DFT results

1. near-interfacial V_O in Si0.75Ge0.25(001)/SiO2/HfO2 (Si0.75Ge0.25 pseudomorphic to Si), 0.3 Å into the Si0.75Ge0.25 from interface 1, the upper (001) face of Si0.75Ge0.25 against SiO2, total charge +1, reaction: Si-H-Si → Si-Si + H on a nearby anion: HISS + transition-state theory with a kT/h prefactor (remark: one path at one site in one model; the products have a lower arrangement; not checked against measurements) log10 of the zero-point-corrected reverse rate per second (at 125 °C) -4.6, log10 of the zero-point-corrected reverse rate per second (at 400 °C) 2.8
2. ruthenium (0001) surface with a quarter monolayer of oxygen adsorbed at hcp sites in a (2×2) pattern, reaction Ru(dmbd)(CO)3 → Ru(dmbd)(CO)2* + CO* (dissociative adsorption; dmbd = 2,3-dimethylbutadiene), 1.01 nm² slab cell: r2SCAN+rVV10 Bader charge of the reacting C atom at the transition state 0.74 e
3. two-atom system of uncharged Mo and Pt in free space, lowest state found, impact parameter b = 0, vs. E_cm: scalar-relativistic r2SCAN (remark: not checked against measurements; lacks spin-orbit coupling, which matters here) distance of closest approach (at 1 eV) 1.808 Å, distance of closest approach (at 3 eV) 1.742 Å, distance of closest approach (at 10 eV) 1.606 Å, distance of closest approach (at 30 eV) 1.419 Å, distance of closest approach (at 100 eV) 1.182 Å
4. 3C-SiC, Hf at the C position: HSE06 (remark: spin-orbit coupling matters here, and is left out; less sure for a partly filled d or f shell; a charge may not be stable) transition level above valence band (+1/0) 1.70 eV, transition level below conduction band (+1/0) 0.52 eV
5. gaseous Br2, name: bromine: binary-encounter-Bethe (BEB) theory on Hartree-Fock orbitals with an ωB97M-V threshold (remark: not checked against measurements) total electron-impact ionization cross section at 12 eV 0.481 Å², total electron-impact ionization cross section at 15 eV 1.61 Å², total electron-impact ionization cross section at 20 eV 3.78 Å², total electron-impact ionization cross section at 30 eV 6.24 Å², total electron-impact ionization cross section at 50 eV 7.91 Å², total electron-impact ionization cross section at 70 eV 8.01 Å²
6. amorphous InGaZnO4 surface bearing 6.9 OH groups per nm², reaction HfCl4 → HfCl3* + Cl* at a full inhibitor layer of butanethiol (bound by BuSH + OH* → C4H9S* + H2O; 5.2 per nm²), surface cell area 1.16 nm², p = 10 Pa: transition-state theory on HSE06-D3(BJ)//r2SCAN+rVV10 (remark: not checked against measurements; a surface atom is drawn up, over an unknown barrier; from a constrained structure, not a true saddle; in the adsorbed product the ligand only bridges to the surface; one patch of a glass that a learned potential made; the product can fall back, so it assumes a further step that takes 1 s; the slab has a lower form; the top may be a constrained point on the way into the layer; with estimated vibrations) log10 of the net rate per site in s⁻¹, ignoring competing reactions (150 °C) -9.5, log10 of the net rate per site in s⁻¹, ignoring competing reactions (250 °C) -10.3, log10 of the net rate per site in s⁻¹, ignoring competing reactions (350 °C) -10.9
7. amorphous In-Ga-Zn oxide (In:Ga:Zn = 5:1:3), Zn atom (bonded to 4 O; 2.95 Å from the defect) at an O vacancy holding one H (charge +1; as H on metal; the missing O was bonded to 1 Ga and 2 Zn; nearest metals Ga at 1.8 Å, Zn at 2.0 Å, Zn at 2.3 Å, Zn at 2.9 Å and Zn at 3.2 Å): r²SCAN (remark: such values missed their lab check; a learned potential made the glass) quadrupole coupling C_Q of ⁶⁷Zn 25.3 MHz, field-gradient asymmetry η 0.27
8. NiSi [Pnma], interstitial B atom, lowest-energy site, B coordinated by 4 Si and 6 Ni, referenced to α-rhombohedral B: RPBE on rescaled r2SCAN geometries (remark: not checked against measurements) solution energy (without zero-point energy) 2.01 eV